Crystal	Symmetry	Case	Method	Remark	Result
quartz (SiO2)	P3_221, No. 154	boron interstitial (B_i), charge +2, spin 1/2, about C1 symmetry, nucleus: O with 1 B at 1.52 Å and 2 Si at 1.70 to 1.75 Å, 1.52 Å from the atom with the most spin	HSE06	this charge is never the stable one	isotropic ¹⁷O HFCC -45.9 MHz; ¹⁷O anisotropic hfi parameter (A∥ − a)/2 -8.13 MHz; CQ(¹⁷O) 6.50 MHz; quadrupolar asymmetry parameter ηQ 0.30; atomic spin population (Voronoi partitioning) 0.052 electrons; net s-electron spin within the atom's projector augmented-wave sphere 0.005 electrons
alpha-Al2O3	-	hydrogen interstitial complexed with a substitutional chlorine impurity at the oxygen site (H_i–Cl_O), charge +1, spin 1/2, about C1 symmetry, nucleus: O with 4 Al at 1.86 to 2.00 Å and 1 H at 2.04 Å, 2.04 Å from the atom with the most spin, mean of 2 alike	r2SCAN on HSE06 geometries	this charge is never the stable one; in a test radical the isotropic part was over 25% off the all-electron value	isotropic ¹⁷O HFCC -44.0 MHz; ¹⁷O anisotropic hfi parameter (A∥ − a)/2 -10.6 MHz
baddeleyite-type HfO2	-	hydrogen interstitial complexed with a substitutional silicon impurity at the hafnium site (H_i–Si_Hf), charge 0, spin 1/2, about C1 symmetry, nucleus: O with 1 H at 1.00 Å and 3 Hf at 2.16 to 2.23 Å, 2.89 Å from the atom with the most spin	r2SCAN on HSE06 geometries	this charge is never the stable one; in a test radical the isotropic part was over 25% off the all-electron value	isotropic ¹⁷O HFCC -72.6 MHz; ¹⁷O anisotropic hfi parameter (A∥ − a)/2 -15.6 MHz
monoclinic hafnium zirconium oxide HfZrO4	Pc, No. 7	oxygen self-interstitial complexed with the oxygen self-interstitial (O_i–O_i), polar orthorhombic phase, Hf and Zr in alternate (001) planes, charge +1, spin 1/2, about C1 symmetry, nucleus: O with 1 O at 1.32 Å, 2 Hf at 2.15 to 2.20 Å and 1 Zr at 2.82 Å, part of the defect, 1.32 Å from the atom with the most spin	DD-PBE0 on HSE06 geometries	this charge is never the stable one	isotropic ¹⁷O HFCC -26.8 MHz; ¹⁷O anisotropic hfi parameter (A∥ − a)/2 -58.5 MHz; CQ(¹⁷O) -14.8 MHz; atomic spin population (Voronoi partitioning) 0.319 electrons
B4 ZnO	-	substitutional cobalt impurity at the zinc site (CoZn), charge 0, spin 3/2, about C3v symmetry, nucleus: O with 4 Zn at 1.97 to 1.98 Å, 4.98 Å from the atom with the most spin, mean of 9 alike	r2SCAN on HSE06 geometries	in a test radical the isotropic part was over 25% off the all-electron value	isotropic ¹⁷O HFCC -0.60 MHz; ¹⁷O anisotropic hfi parameter (A∥ − a)/2 -0.18 MHz
monoclinic indium gallium zinc oxide InGaZnO4	P2/m, No. 10	substitutional manganese impurity at the gallium site (MnGa), Ga and Zn ordered in rows, charge +1, spin 3/2, about Cs symmetry, nucleus: O with 1 Mn at 1.78 Å and 2 Zn at 2.04 Å, 1.78 Å from the atom with the most spin	HSE06	-	isotropic ¹⁷O HFCC -2.23 MHz; ¹⁷O anisotropic hfi parameter (A∥ − a)/2 9.12 MHz; CQ(¹⁷O) -7.16 MHz; quadrupolar asymmetry parameter ηQ 0.54; atomic spin population (Voronoi partitioning) -0.018 electrons; p contribution to the site's PAW-sphere spin magnetisation -0.031 electrons
rutile SnO2	-	substitutional carbon impurity at the oxygen site (CO), charge -1, spin 1/2, about C2v symmetry, nucleus: O with 3 Sn at 2.04 to 2.11 Å, 3.0 Å from the atom with the most spin, mean of 4 alike	PBEsol on HSE06 geometries	-	isotropic ¹⁷O HFCC -1.19 MHz; ¹⁷O anisotropic hfi parameter (A∥ − a)/2 -1.84 MHz; CQ(¹⁷O) 6.33 MHz; atomic spin population (Voronoi partitioning) 0.009 electrons
bixbyite In2O3	-	oxygen–indium divacancy (VO–VIn), charge 0, spin 1/2, on the In site with 6 O at a mean 2.19 Å, about C1 symmetry, nucleus: O with 3 In at 2.11 to 2.13 Å, 2.99 Å from the atom with the most spin	r2SCAN on HSE06 geometries	this charge is never the stable one; in a test radical the isotropic part was over 25% off the all-electron value	isotropic ¹⁷O HFCC -8.85 MHz; ¹⁷O anisotropic hfi parameter (A∥ − a)/2 -8.69 MHz
alpha-quartz GeO2	P3121	vacancy of Ge, charge -3, spin 1/2, about C1 symmetry, nucleus: O with 1 Ge at 1.77 Å, with the most spin	HSE06	this charge is never the stable one	isotropic ¹⁷O HFCC -34.2 MHz; ¹⁷O anisotropic hfi parameter (A∥ − a)/2 -138 MHz; CQ(¹⁷O) -14.8 MHz; quadrupolar asymmetry parameter ηQ 0.87; atomic spin population (Voronoi partitioning) 0.964 electrons; net s-electron spin within the atom's projector augmented-wave sphere 0.011 electrons
orthorhombic N2 O1 Si2	Cmc2_1, No. 36	nitrogen vacancy complexed with a substitutional carbon impurity at the nitrogen site (VN–CN), charge +3, spin 1/2, about C1 symmetry, nucleus: O with 2 Si at 1.61 to 1.64 Å, 2.76 Å from the atom with the most spin	r2SCAN on HSE06 geometries	in a test radical the isotropic part was over 25% off the all-electron value	isotropic ¹⁷O HFCC -18.9 MHz; ¹⁷O anisotropic hfi parameter (A∥ − a)/2 -4.05 MHz
tetragonal SrTiO3	-	strontium vacancy (VSr), charge -1, spin 1/2, about C1 symmetry, nucleus: O with 2 Ti at 1.86 to 1.98 Å and 3 Sr at 2.68 to 2.83 Å, 2.79 Å from the atom with the most spin, mean of 2 alike	DD-PBE0 on HSE06 geometries	this charge is never the stable one; some of the distortion may be the host's own	isotropic ¹⁷O HFCC -3.15 MHz; ¹⁷O anisotropic hfi parameter (A∥ − a)/2 -4.59 MHz; CQ(¹⁷O) -0.86 MHz; atomic spin population (Voronoi partitioning) 0.025 electrons
beta-Ga2O3	-	gallium vacancy complexed with a substitutional fluorine impurity at the oxygen site (VGa–FO), charge 0, spin 1, on the Ga site with 4 O at a mean 1.84 Å and the O site with 3 Ga at a mean 1.91 Å, about C1 symmetry, nucleus: O with 2 Ga at 1.98 Å, with the most spin	PBEsol on HSE06 geometries	-	isotropic ¹⁷O HFCC -12.9 MHz; ¹⁷O anisotropic hfi parameter (A∥ − a)/2 -56.1 MHz; CQ(¹⁷O) -11.2 MHz; atomic spin population (Voronoi partitioning) 0.787 electrons
monoclinic ZrO2	P2_1/c, No. 14	carbon interstitial (C_i), charge +3, spin 1/2, about C1 symmetry, nucleus: O with 4 Zr at 2.10 to 2.32 Å, 2.48 Å from the atom with the most spin	r2SCAN on HSE06 geometries	this charge is never the stable one; in a test radical the isotropic part was over 25% off the all-electron value	isotropic ¹⁷O HFCC -21.2 MHz; ¹⁷O anisotropic hfi parameter (A∥ − a)/2 -5.99 MHz
hexagonal La2O3	P-3m1, No. 164	hydrogen interstitial complexed with the oxygen vacancy (H_i–V_O), charge -2, spin 3/2, on the O site with 4 La at a mean 2.39 Å, about C3v symmetry, nucleus: O with 4 La at 2.34 to 2.44 Å, 4.62 Å from the atom with the most spin, mean of 3 alike	r2SCAN on HSE06 geometries	the ground state is unsure; in a test radical the isotropic part was over 25% off the all-electron value	isotropic ¹⁷O HFCC -0.83 MHz; ¹⁷O anisotropic hfi parameter (A∥ − a)/2 -0.66 MHz